Computed values

r²SCAN predicts that orthorhombic Ti$_4$PSb$_3$ (Cmmm, #65) has a density of states within about 0.2 eV of the Fermi level of 0.580 states/eV per atom, a shear modulus (Hill average) of 53.28 GPa, a Young's modulus (Hill average) of 136.1 GPa, a Poisson's ratio (Hill average) of 0.277, a longitudinal speed of sound in a polycrystal of 5.332 km/s and a transverse speed of sound in a polycrystal of 2.962 km/s.
optB88-vdW gives tetragonal Au$_2$AgAl (P4/mmm, #123) a density of states within about 0.2 eV of the Fermi level of 0.260 states/eV per atom.
HSE06+D3(BJ) gives monoclinic ZrTiTe$_4$ (P2/m, #10) (+5.4% [010]/[100] shear strain) a density of states within about 0.2 eV of the Fermi level of 0.242 states/eV per atom, an energy relative to the unstrained cell of 7.737 meV/atom and a shear stress of 1.678 GPa.
r²SCAN gives hexagonal Y$_2$ZnGe$_3$ (P-6m2, #187) a density of states within about 0.2 eV of the Fermi level of 0.251 states/eV per atom, a Drude plasma energy (mean over directions) of 3.861 eV, a Drude plasma energy (in the basal plane) of 4.319 eV, a Drude plasma energy (along c) of 2.724 eV, a resistivity times mean free path, ρλ (mean over directions) of 24.48 10⁻¹⁶ Ω m² and a resistivity times mean free path, ρλ (in the basal plane) of 20.06 10⁻¹⁶ Ω m².
HSE03 predicts that rhombohedral LaRhNiZn (R3m, #160) has a density of states within about 0.2 eV of the Fermi level of 0.482 states/eV per atom and a mean Fermi velocity of 4.910 10⁵ m/s.
MGGAC gives tetragonal Hf$_2$CrRh (P4/mmm, #123) a density of states within about 0.2 eV of the Fermi level of 0.531 states/eV per atom, a mean Fermi velocity of 3.714 10⁵ m/s, a spin polarisation near the Fermi level of -48.81 % and a largest spin moment on one atom of 1.823 μB.
GGA-PBEsol predicts that Ba2TaSnO6 (P4/mmm) (-1.5% uniaxial strain along [110]) has a density of states within about 0.2 eV of the Fermi level of 0.117 states/eV per atom, an energy relative to the unstrained cell of 2.136 meV/atom and a uniaxial stress, positive in tension of -3.171 GPa.
LAK predicts that rhombohedral SnGe$_6$Pb (R3m, #160) has a density of states within about 0.2 eV of the Fermi level of 0.165 states/eV per atom.
GGA-PBEsol predicts that cubic CuPd$_2$In (Fm-3m, #225) (in the HfPd$_2$In lattice) has a density of states within about 0.2 eV of the Fermi level of 0.454 states/eV per atom and a mean Fermi velocity of 7.480 10⁵ m/s.
AM05 gives monoclinic Ni$_4$InSb (C2/m, #12) (in the Ni$_4$AgSb lattice) a density of states within about 0.2 eV of the Fermi level of 0.658 states/eV per atom.
GAM predicts that SrScSb (P4/nmm) has a density of states within about 0.2 eV of the Fermi level of 1.182 states/eV per atom.
MS-B86bl gives MgZnSSe (P4/mmm) a density of states within about 0.2 eV of the Fermi level of 0.098 states/eV per atom.
WC gives trigonal B$_4$N$_2$PAs (P3m1, #156) a density of states within about 0.2 eV of the Fermi level of 0.064 states/eV per atom.
HISS gives trigonal ditantalum silicide (P-3m1, #164) (biaxial ε$_∥$ = -3%, (10-10) plane) a density of states within about 0.2 eV of the Fermi level of 0.231 states/eV per atom, a mean Fermi velocity of 6.207 10⁵ m/s, an energy relative to the unstrained cell of 16.16 meV/atom and a mean in-plane stress, positive in tension of -6.303 GPa.
SOGGA predicts that tetragonal Hf$_3$Ru$_2$Ni (P4/mmm, #123) has a density of states within about 0.2 eV of the Fermi level of 0.671 states/eV per atom.
r²SCAN predicts that AgSc2In (P4/mmm) (on the lattice of MgSc2In) has a density of states within about 0.2 eV of the Fermi level of 0.959 states/eV per atom and a mean Fermi velocity of 3.385 10⁵ m/s.